DFT results

r2SCAN gives tetragonal Ba2 Cu1 Pt3 Sn4 [P4̄m2, #115] a cell parameter a of 4.751 Å, a unit-cell edge length c of 10.68 Å, a mass per unit volume of 9.638 g/cm³, a mean nearest-neighbour (NN) spacing of 2.875 Å, a shortest bond length from Sn to its first coordination sphere of 2.698 Å and a longest center-to-vertex distance in the Sn coordination polyhedron of 2.726 Å.
HSE06 predicts that tetragonal Al3 Au1 Ti4 [P4/mmm, #123] (at the lattice parameters of Ti₄AuIn₃) has a calculated bandgap energy of 0.00 eV.
vdW-DF-cx predicts that orthorhombic Bi1 Br1 Ca4 Te2 [Cccm, #66] (remark: doubtful: it includes the strain energy of another functional's geometry) has a ΔE vs. I4/mmm order of 17.14 meV per atom.
HSE06 gives tetragonal Co4 Nb5 W1 [P4/mmm, #123] (+1.5% [001] uniaxial strain, lateral dimensions fixed) a density of states within about 0.2 eV of the Fermi energy of 0.690 states/eV per atom, an E_strained − E_unstrained of 4.056 meV per atom and a uniaxial stress (tension positive) of 5.771 GPa.
mBEEF gives trigonal Co1 Cu2 Ni3 [P3m1, #156] (-1.2% uniaxial strain parallel to [112̄0]) a density of states within about 0.2 eV of the Fermi energy of 0.812 states/eV per atom, a spin polarisation near the Fermi level of -63.86 % and a maximum spin magnetic moment on a single atom of 1.890 μB.
MS1 gives tetragonal ordered Si₀.₅Ge₀.₅S₂ [I4̄, #82] ((100) in-plane biaxial strain of -2%) a hole eff. mass (directional harmonic avg.) of 1.216 m₀.
r2SCAN gives monoclinic Cu1 La4 O7 [C2/m, #12] (-1.6% uniaxial strain parallel to [100]) an atomic volume of 15.1 Å^3/atom.
r2SCAN+D3(BJ) gives C16H10ZnN4O2 [P-1] (+2.4% uniaxial strain along [100]) (remark: doubtful) an average electron effective mass of 6.00 m₀.
HSE06+D3(BJ) gives Hf2TaSe6 [R-3] (+1.6% biaxial strain in the (0001) plane, other dimensions held) a calculated bandgap energy of 0.00 eV.
MS2 gives ZrTi2C3 [Immm] (+1.2% shear strain between [100] and [001]) a density of states within about 0.2 eV of the Fermi energy of 0.138 states/eV per atom.
HSE06 gives tetragonal Br5 Cl1 Rb2 Zr1 [I4mm, #107] a cell parameter a of 7.696 Å, a unit-cell edge length c of 10.72 Å, a mass per unit volume of 3.644 g/cm³ and a mean nearest-neighbour (NN) spacing of 2.852 Å.
LDA predicts that tetragonal Co1 N5 Zr4 [I4/m, #87] (magnetic ordering: ferromagnetic) has a density of states within about 0.4 eV of the Fermi energy of 0.403 states/eV per atom, a spin polarisation near the Fermi level of -31.27 % and a maximum spin magnetic moment on a single atom of 2.028 μB.
HSE06 predicts that triclinic Al2 As2 Ga3 In1 Sb4 [P1, #1] (P1 configuration, 43% heteroatomic pairs) has a mass per unit volume of 5.062 g/cm³, a mean nearest-neighbour (NN) spacing of 2.544 Å, a cell parameter a of 7.417 Å, a length of lattice vector b of 9.569 Å and a unit-cell edge length c of 9.577 Å.
r2SCAN+rVV10 predicts that monoclinic Ba2 O6 Sr1 W1 [C2/m, #12] has a calculated smallest direct gap of 3.371 eV.
r2SCAN predicts that orthorhombic Mo1 Ta4 Zr1 [Amm2, #38] has an atomic volume of 18.3 Å^3/atom.
r2SCAN gives Ta3Au2 [I4/mmm] an atomic volume of 17.6 Å^3/atom.